DFT results

Compound & Space group & Case & Theory & Remark & Result \\
\hline
hydroxylated anatase TiO$_{2}$(001) surface (4.7 terminal OH/nm²) & - & Cl atom (in Cl3Hf; bonded to Hf; Cl-Hf 2.35 Å; one of 2 alike) of the adsorbed product of the step O-H* + HfCl4 → O-HfCl3* + HCl, θ = 0.78 nm⁻² & PBEsol ΔSCF on r2SCAN+rVV10 geometries & its lab check passed, but had no case like this; the real surface's full reconstruction is left out; the product may have lower forms & Cl 2p3/2 binding energy (referenced to the vacuum level of the adsorbate-free surface, calibrated to one measured line) 203.81 eV \\
a-InGaZnO (In:Ga:Zn = 5:1:3) & - & In atom (bonded to 5 O at 2.07 to 2.23 Å), quenched structure 2, no defects & HSE06 on r2SCAN geometries & such values missed their lab check, which had only other elements; a learned potential made the glass & indium-115 quadrupolar coupling C_Q 124 MHz \\
reaction Mo((CH3)3CN)2(NH)* → Mo((CH3)3CN)2* + NH* on Mo/N-terminated β-Mo2N(001) & - & - & optB88-vdW//rev-vdW-DF2 & this method puts whole depositions too far uphill; the program warned about an electronic state & Δ$_{r}$E for separately adsorbed species -0.37 eV \\
Sn adatom on free-standing O-doped 1H-WSe$_{2}$ monolayer (one upper-face Se replaced by O) & - & landing site for approach from below & r2SCAN+rVV10 & this method missed its lab check & height relative to the layer mid-plane (negative below) -4.40 Å \\
Ti5Si3 & P63/mcm & Na migration by the vacancy mechanism, on Ti's site, paired with a vacancy of Ti & RPBE on r2SCAN geometries & the same calculation in r2SCAN missed its lab check & Q at fixed vacancy concentration 2.41 eV \\
a-Al$_{2}$O$_{3}$ (7.2 OH/nm²) & - & bis(tert-butylimido)bis(dimethylamido)molybdenum adsorbed on a full inhibitor layer of butylphosphonic acid (bound by BuPO3H2 + OH* → PC4H10O3* + H2O; 5.4 per nm²), less one molecule per cell,, 1.11 nm² surface unit cell & r2SCAN+rVV10 & crowded by its periodic images; one patch of a glass that a learned potential made; the reference layer relaxed to a lower form; the slab has a lower form & nearest molecule-to-inhibitor H-H distance 2.11 Å; height of the precursor's Mo relative to the undisturbed layer's topmost non-H atom 0.7 Å; net QTAIM (Bader) charge of the adsorbed species 0.02 e \\
H interstitial in 10:1:1 (In:Ga:Zn) amorphous In-Ga-Zn oxide & - & 177-atom cell, configuration 6, Fermi energy at the conduction band edge, ½H$_{2}$ reference & HSE06 (relaxed in HSE06) & a learned potential made the glass; not checked against measurements; includes a lasting rearrangement of the glass & energy of formation at the most favourable site as a hydroxyl group with two neighbouring trapped electrons (charge -1) 1.21 eV \\
Al & No. 225 & unsupported (111) film with a thickness of 0.69 nm, made, 3 atomic layers thick, [10$\bar{1}$] transport direction, T = 300 K & DFT-r2SCAN & not checked against measurements & width-normalised ballistic conductance for a chemical potential shift of -0.2 eV 9.98 G₀/nm; width-normalised ballistic conductance for a chemical potential shift of -0.1 eV 10.2 G₀/nm; width-normalised ballistic conductance for a chemical potential shift of +0.1 eV 11.2 G₀/nm; width-normalised ballistic conductance for a chemical potential shift of +0.2 eV 11.6 G₀/nm \\
gaseous MoClBr & - & name: bromochloromolybdenum & ωB97M-V//ωB97X-D3(BJ) & - & cation energy change on optimisation from the neutral molecule's geometry -0.19 eV; anion relaxation energy (E$_{relaxed}$ − E$_{neutral}$ geometry) -0.67 eV \\
wurtzite GaN & - & substitutional aluminum on the gallium site neighboring a native nitrogen interstitial, charge +1, spin 1, about Cs symmetry, nucleus: Ga with 4 N at 1.92 to 1.95 Å, 5.44 Å from the atom with the most spin, mean of 2 alike & r2SCAN on HSE06 geometries & the isotropic part lacks core polarization; in a test radical the isotropic part was over 25% off the all-electron value & isotropic hyperfine parameter a(⁶⁹Ga) 8.16 MHz; b(⁶⁹Ga) (axial hf term, A∥ = a + 2b) 1.02 MHz \\
solid Ga(iPr-amd)3 & - & molecular crystal, space group R3, 1 formula unit per primitive cell, hypothetical packing copied from the In analogue, an ordered model of a disordered crystal & rev-vdW-DF2 & this method missed its lab check on differences between like compounds & zero-point energy contribution to the sublimation enthalpy -3.5 kJ/mol \\
an isolated pair of neutral Al and I atoms & - & lowest electronic state found, relative to the separate atoms & scalar-relativistic LDA & not checked against measurements & pair interaction energy at an interatomic distance of 0.25 Å 7355.7 eV; pair interaction energy at an interatomic distance of 0.3 Å 4901.0 eV; pair interaction energy at an interatomic distance of 0.35 Å 3399.4 eV; pair interaction energy at an interatomic distance of 0.4 Å 2397.8 eV; pair interaction energy at an interatomic distance of 0.45 Å 1735.9 eV; pair interaction energy at an interatomic distance of 0.5 Å 1289.7 eV \\